orthorhombic lutetium palladium arsenide LuPdAs [Pnma] was studied in TPSS, where its DOS within ~0.4 eV of EF equals 0.111 states/eV per atom. orthorhombic intermetallic Cr2W [Fmmm] was studied in WC, where its DOS within ~0.4 eV of EF equals 0.735 states/eV per atom. monoclinic tungsten(V) fluoride [C2/c] was studied in rVV10, where its DOS within ~0.4 eV of EF equals 0.592 states/eV per atom. Within DFT-r2SCAN, Mn2PtNi9 [P-3m1] is found to have a DOS within ~0.4 eV of EF of 0.799 states/eV per atom, a near-EF spin polarization of -56.07 % and a maximum local spin moment of 3.728 Bohr magnetons. monoclinic Rh2Ba2Si3Ge3 [C2] was studied in DFT-PBEsol, where its DOS within ~0.4 eV of EF equals 0.416 states/eV per atom, its isotropic shear modulus μ (Hill approximation) equals 47.78 GPa, its VRH Young's modulus equals 122.6 GPa, its ω_max(Γ) of the simulation cell equals 346.4 cm^-1, its enthalpy of mixing ΔH_mix from the I4mm end members BaRhGe3 and BaRhSi3 equals -3.525 meV/atom and its VRH Poisson's ratio equals 0.283. Within DFT-r2SCAN, Ta2Nb3HfC6 [P3m1] is found to have a DOS within ~0.4 eV of EF of 0.310 states/eV per atom. Within rSCAN, Co8Al3C [P422] (on the lattice of W8Al3C) is found to have a DOS within ~0.4 eV of EF of 0.731 states/eV per atom, a near-EF spin polarization of -53.54 % and a maximum local spin moment of 1.796 Bohr magnetons. trigonal PtSSe [P3m1] (6 GPa) was studied in r²SCAN+rVV10, where its DOS within ~0.4 eV of EF equals 0.215 states/eV per atom.